Formula & Symmetry & Theory & Remark & Result \\
\hline
ordered Cs₀.₆₂₅K₀.₃₇₅Cl & R3̄m & r2SCAN+rVV10 & - & K-site V_zz 0.57 ×10²¹ V/m²; asymmetry parameter η of the K EFG tensor 0.98; unsigned quadrupole coupling constant (QCC) of K 0.829 MHz; highest ν_NQR(K) 0.476 MHz \\
MnAl₂Br₂Cl₆ & C2/m & r2SCAN+U+rVV10 & - & modulus of rigidity (G) 4.8 GPa; modulus of elasticity in tension 12.6 GPa; ν 0.30; crystallographic density D_x 2.63 g/cm3; bulk modulus (K) 9.4 GPa; elastic anisotropy (universal index) 3.7 \\
ThRhGeH & P4/nmm & r2SCAN meta-GGA & - & Fermi-level density of states g(E_F) in the presence of SOC 0.41 per eV per atom \\
Ba₂Ac₂Mn₄O₁₁ & Cmmm & HSE06 hybrid DFT & - & calculated E_gap 1.50 eV \\
Ru & Fm3̄m & r2SCAN meta-GGA & - & smallest ruthenium–ruthenium separation d_min 2.68 angstrom \\
CaUF6 & Fm-3m & r2SCAN+U & - & valence-band separation E_v1 − E_v2 within the VBM spin channel 0.22 eV \\
Li₇Sn₂ & Cmmm & r2SCAN meta-GGA & - & L* value 77; CIELAB a* -2; b* 4; C*_ab 4 \\
Na3Y3ZrS8 & R-3m & r2SCAN meta-GGA & - & m_e* (∥ ab) 0.64 m_e; electron effective mass along the c axis 1.9 m_e \\
Y₂AgC & R3̄m & r2SCAN meta-GGA & - & Im ε_inter at ħω = 3 eV 9.3; Im ε_inter at ħω = 5 eV 4.9 \\
Y₇In₃N₂ & Cmmm & r2SCAN meta-GGA & - & enthalpy of formation -1.05 eV per atom \\
YCoS₃ & Pnma & r2SCAN meta-GGA & - & K_0 101 GPa \\
Ti₂RhPd₂ & Cmcm & r2SCAN meta-GGA & - & calculated E_gap 0.00 eV \\
LaRhPtAl₂ & P4/nmm & r2SCAN meta-GGA & - & n(La 5d) per atom summed over filled states 2.0; centroid of the occupied La 5d PDOS (E_F = 0) -2.74 eV; n(La 4f) per atom summed over filled states 0.2; centroid of the occupied La 4f PDOS (E_F = 0) -2.09 eV; n(Rh 4d) per atom summed over filled states 8.5; centroid of the occupied Rh 4d PDOS (E_F = 0) -2.76 eV \\
TiCoNiGe & F4̄3m & r2SCAN meta-GGA & - & Im ε_inter at ħω = 0.5 eV 38; Im ε_inter at ħω = 0.75 eV 61; Im ε_inter at ħω = 1 eV 43; Im ε_inter at ħω = 1.25 eV 23; Im ε_inter at ħω = 1.5 eV 19; Im ε_inter at ħω = 2 eV 12 \\
Zr₃Al₄C₆ & R3̄m & r2SCAN meta-GGA & metallic, and in good metals electrons carry most of the heat & Wiedemann–Franz electronic thermal conductivity at 300 K 20 W m-1 K-1; Pugh's ratio B/G 1.39; longitudinal speed of sound 9.06 km/s; speed of sound (transverse waves) 5.49 km/s; mean sound speed 6.07 km/s; Θ_D 785 K; glass limit of κ_lat 2.1 W m-1 K-1 \\
BiAlO₃ & R3̄ & r2SCAN+rVV10 & - & energy separation between the two highest valence bands 0.39 eV \\